First-principles data

ordered LiAl<sub>0.5</sub>Ga<sub>0.5</sub>SeTe in P1 was studied in PET-OMAD-S (machine-learned potential) (remark: without LO-TO splitting), where its highest optical phonon frequency at Γ equals 444 cm^-1.

Within GGA-PBEsol, MgMoO4 in I41/a (remark: without LO-TO splitting) is found to have a highest optical phonon frequency at Γ of 857 cm^-1.

Within PET-OMat-S (machine-learned potential), Sc5FeAg4 in P4/mmm (remark: without LO-TO splitting) is found to have a highest optical phonon frequency at Γ of 292 cm^-1.

Gd<sub>2</sub>MnIr<sub>4</sub>As<sub>3</sub> in P-4m2 was studied in r²SCAN (remark: without LO-TO splitting), where its highest optical phonon frequency at Γ equals 309 cm^-1.

Within HSE06+D3(BJ), C<sub>2</sub>H<sub>12</sub>F<sub>6</sub>N<sub>6</sub>Ti in C2/m (at 2 GPa) (remark: without LO-TO splitting) is found to have a highest optical phonon frequency at Γ of 3621 cm^-1.

Within rVV10, Hf2TaVS8 in P3m1 (remark: without LO-TO splitting) is found to have a highest optical phonon frequency at Γ of 341 cm^-1.

RhNi<sub>3</sub>Al<sub>4</sub> in P4/mmm was studied in r²SCAN (remark: without LO-TO splitting), where its highest optical phonon frequency at Γ equals 405 cm^-1.

NiPt<sub>2</sub>PdSi<sub>4</sub> in Pm was studied in PET-OMat-S (machine-learned potential) (remark: without LO-TO splitting), where its highest optical phonon frequency at Γ equals 412 cm^-1.

Within MACE-MPA-0 (machine-learned potential), Na<sub>6</sub>HgSn<sub>2</sub> in C2/m (remark: doubtful: it relaxed to a cell whose proportions differ from the given one's by over 8%; without LO-TO splitting) is found to have a highest optical phonon frequency at Γ of 170 cm^-1.

Within PET-OMat-S (machine-learned potential), EuAgAl<sub>3</sub> in I4mm (remark: without LO-TO splitting) is found to have a highest optical phonon frequency at Γ of 313 cm^-1.

Within LDA, NpGa<sub>2</sub> in Fd-3m (remark: without LO-TO splitting) is found to have a highest optical phonon frequency at Γ of 272 cm^-1.

Cs3TaSeTe3 in R3m was studied in GGA-PBEsol (remark: without LO-TO splitting), where its highest optical phonon frequency at Γ equals 282 cm^-1.